Calculated properties

r²SCAN+rVV10 run on initially bare Pd(111), after adsorbing 1.3 O per nm², removal of one surface atom as PdO(g), 0.79 nm² cell (remark: not checked against measurements; an upper bound; its electronic state is in doubt; r2SCAN+rVV10's magnetism here may be an artefact) finished: lowest removal energy found among the sites, with any ligands supplied by the surface = 6.47 eV
HISS run on interstitial H in amorphous In-W-O with an In/W atomic ratio of 14/1, sample #3, 156 atoms (remark: a learned potential made the glass; the activation energy is too high, to judge by measurements on In-Ga-Zn oxides) finished: percolation threshold energy for long-range hopping above the most stable site, charge state +1 = 1.53 eV